Simulation summary

## orthorhombic YF3 (space group Pnma), Li on Y's site
the study of a defect (r²SCAN, along one configuration coordinate) results
full width at half maximum of the defect emission at 300 K: 0.94 eV
defect Huang-Rhys factor S: 78.3